Calculated properties

Q: What does DD-PBE0 on HSE06 geometries give for the Os_Hf defect in monoclinic hafnium(IV) oxide (charge +1, spin 3/2, about C1 symmetry, nucleus: Os with 6 O at 1.89 to 2.05 Å, part of the defect and with the most spin)?
A: The N↑ − N↓ in the atom's Voronoi cell is 2.114 electrons.

Task: estimate the PBEsol on HSE06 geometries result for vanadium incorporated on the silicon sublattice paired with a fluorine interstitial in 4H-carborundum (4H polytype, charge -1, spin 1/2, on the hexagonal site of Si, about Cs symmetry, nucleus: Si with 4 C at 1.85 to 1.90 Å, 3.1 Å from the atom with the most spin, mean of 2 alike) (remark: a mean over unlike nuclei or directions).
Answer: N↑ − N↓ in the atom's Voronoi cell 0.011 electrons

Task: estimate the PBEsol on HSE06 geometries result for the Sn_La defect in hexagonal lanthanum sesquioxide in P-3m1 (charge -2, spin 1/2, about C1 symmetry, nucleus: Sn with 3 O at 2.27 to 2.31 Å, part of the defect and with the most spin) (remark: this charge is never the stable one).
Answer: N↑ − N↓ in the atom's Voronoi cell 0.353 electrons

Q: What does r²SCAN on HSE06 geometries give for Sn on Si's site next to Te on Si's site in diamond cubic Si in Fd-3m (charge +1, spin 1/2, about C3v symmetry, nucleus: Si with 4 Si at 2.35 to 2.36 Å, 5.74 Å from the atom with the most spin, mean of 3 alike) (remark: probably depends on the cell's size)?
A: The N↑ − N↓ in the atom's Voronoi cell is 0.004 electrons.

Task: estimate the r²SCAN on HSE06 geometries result for the (Nb_Zr–Vac_O) defect complex in monoclinic zirconium(IV) oxide in P21/c (charge -2, spin 1/2, on the O site with 4 Zr at a mean 2.21 Å, about C1 symmetry, nucleus: O with 2 Zr at 2.02 to 2.04 Å and 1 Nb at 2.07 Å, 2.07 Å from the atom with the most spin).
Answer: N↑ − N↓ in the atom's Voronoi cell 0.043 electrons

Task: estimate the PBEsol on HSE06 geometries result for the Os_Ga defect in indium gallium zinc oxide (InGaZnO4) in P2/m (Ga and Zn ordered in rows, charge 0, spin 3/2, about Cs symmetry, nucleus: Zn with 4 O at 1.96 to 2.01 Å, 3.54 Å from the atom with the most spin, mean of 2 alike).
Answer: N↑ − N↓ in the atom's Voronoi cell 0.014 electrons

Q: What does PBEsol on HSE06 geometries give for the (Ga_As–Ga_As) defect complex in gallium monoarsenide (GaAs) (charge 0, spin 1, about Cs symmetry, nucleus: Ga with 3 As at 2.44 to 2.52 Å and 1 Ga at 2.56 Å, 2.56 Å from the atom with the most spin, mean of 2 alike) (remark: the ground state is unsure; not a gapped ground state in this method)?
A: The N↑ − N↓ in the atom's Voronoi cell is 0.028 electrons.

Task: estimate the r²SCAN on HSE06 geometries result for the In_P defect in indium monophosphide (InP) (charge +1, spin 3/2, about Td symmetry, nucleus: P with 4 In at 2.54 to 2.56 Å, 4.24 Å from the atom with the most spin, mean of 12 alike).
Answer: N↑ − N↓ in the atom's Voronoi cell 0.067 electrons

Q: What does r²SCAN on HSE06 geometries give for Cu on Hf's site in HfSiO4 in I41/amd (charge 0, spin 3/2, about Cs symmetry, nucleus: Cu with 6 O at 1.98 to 2.18 Å, part of the defect and with the most spin) (remark: a lower, rearranged state exists; the ground state is unsure)?
A: The N↑ − N↓ in the atom's Voronoi cell is 1.028 electrons.

Task: estimate the r²SCAN on HSE06 geometries result for the (Al_Ti–Mg_Ti) defect complex in rutile (titanium(IV) oxide) (charge 0, spin 1/2, about C1 symmetry, nucleus: O with 1 O at 1.33 Å, 1 Al at 1.94 Å, 1 Mg at 2.29 Å and 1 Ti at 2.63 Å, 1.33 Å from the atom with the most spin) (remark: a lower, rearranged state exists).
Answer: N↑ − N↓ in the atom's Voronoi cell 0.402 electrons

Task: estimate the PBEsol on HSE06 geometries result for the (Si_Ga–Te_P) defect complex in gallium monophosphide (GaP) (charge +1, spin 1/2, about C3v symmetry, nucleus: P with 1 Si at 2.24 Å and 3 Ga at 2.37 to 2.39 Å, 2.24 Å from the atom with the most spin, mean of 3 alike) (remark: this charge is never the stable one).
Answer: N↑ − N↓ in the atom's Voronoi cell 0.047 electrons

Q: What does DD-PBE0 on HSE06 geometries give for the Cd_Si defect in low quartz (silicon(IV) oxide) (charge -1, spin 1/2, about C1 symmetry, nucleus: Cd with 4 O at 2.03 to 2.40 Å, part of the defect, 2.4 Å from the atom with the most spin)?
A: The N↑ − N↓ in the atom's Voronoi cell is -0.002 electrons.

Q: What does r²SCAN on HSE06 geometries give for the (Al_Mg–Vac_Mg) defect complex in magnesium monoxide (MgO) (charge +1, spin 1, about C2v symmetry, nucleus: Mg with 6 O at 2.05 to 2.14 Å, 2.14 Å from the atom with the most spin, mean of 4 alike)?
A: The N↑ − N↓ in the atom's Voronoi cell is -0.005 electrons.

Task: estimate the HSE06 result for the (Sb_Sn–Zn_Sn) defect complex in rutile tin(IV) oxide in P42/mnm (charge +1, spin 1, about C1 symmetry, nucleus: Sn with 6 O at 2.03 to 2.08 Å, 4.68 Å from the atom with the most spin).
Answer: N↑ − N↓ in the atom's Voronoi cell -0.001 electrons, N_s↑ − N_s↓ in the atom's PAW sphere -0.001 electrons and spin-up minus spin-down p occupation in the atom's PAW sphere -0.001 electrons

Q: What does r²SCAN on HSE06 geometries give for the Zn_i defect in zinc-blende Si0.5Ge0.5 (an ordered alloy, charge +1, spin 1/2, about Td symmetry, nucleus: Ge with 4 Si at 2.40 to 2.41 Å, 4.9 Å from the atom with the most spin, mean of 4 alike)?
A: The N↑ − N↓ in the atom's Voronoi cell is 0.039 electrons.

Q: What does r²SCAN on HSE06 geometries give for Ca on Ga's site next to Sc on Ga's site in wurtzite GaN in P63mc (charge +1, spin 1, about Cs symmetry, nucleus: Ga with 4 N at 1.93 to 1.95 Å, 4.66 Å from the atom with the most spin, mean of 2 alike)?
A: The N↑ − N↓ in the atom's Voronoi cell is 0.003 electrons.

Q: What does r²SCAN on HSE06 geometries give for the (B_C–Mg_C) defect complex in diamond (carbon) (charge +1, spin 1, about C3v symmetry, nucleus: C with 4 C at 1.50 to 1.56 Å, 1.5 Å from the atom with the most spin, mean of 6 alike)?
A: The N↑ − N↓ in the atom's Voronoi cell is 0.011 electrons.

Q: What does DD-PBE0 on HSE06 geometries give for the (Al_Ge–N_Ge) defect complex in germanium (Ge) (at the measured lattice, charge -1, spin 1/2, about Cs symmetry, nucleus: Ge with 4 Ge at 2.44 to 2.45 Å, 2.45 Å from the atom with the most spin, mean of 2 alike) (remark: this charge is never the stable one)?
A: The N↑ − N↓ in the atom's Voronoi cell is 0.044 electrons.

Task: estimate the DD-PBE0 on HSE06 geometries result for the (Sc_Hf–Sc_Hf) defect complex in ordered Hf0.5Zr0.5O2 in Pc (polar orthorhombic phase, Hf and Zr in alternate (001) planes, charge -1, spin 1/2, about C1 symmetry, nucleus: Sc with 7 O at 2.11 to 2.31 Å, part of the defect, 2.15 Å from the atom with the most spin) (remark: this charge is never the stable one).
Answer: N↑ − N↓ in the atom's Voronoi cell -0.011 electrons